[r2SCAN meta-GGA] LaCoH₆ (R3̄m), (0001) biaxial strain, ε = -1%: static εr = 24.0
[PBEsol+D3(BJ)-ATM] CdZn₃S₃Se (Pmm2): static εr = 9.4
[AM05] cubic BAs (F4̄3m), at 12 gigapascals: static εr = 9.8
[DFT (PBEsol)] BeZnTe₂ (P4̄m2), +1.6% uniaxial strain parallel to [110]: static εr = 10.1
[DFT (PBEsol)] NaSr₂LiCl₆ (R3): static εr = 7.1
[DFT (PBEsol)] K2Li2Cd2Se3S (C2), on the lattice of Rb2Li2Cd2Se3S: static εr = 16.1
[DFT (PBEsol)] MgBe₂ZnS₄ (P4̄2m): static εr = 8.0
[DFT (PBEsol)] NaLiNb2S4 (P-3m1): static εr = 13.6